| formula | case | method | remark | quadrupole coupling C_Q of ⁷¹Ga [MHz] |
|---|---|---|---|---|
| amorphous InGaZnO₄ with a low mass density of 5.24 g cm⁻³ | Ga atom (bonded to 4 O at 1.81 to 1.88 Å) (the 4th highest in coupling of 4 such), defect-free, quenched sample 3 | r²SCAN with semicore states | such values missed their lab check; a learned potential made the glass | -13.4 |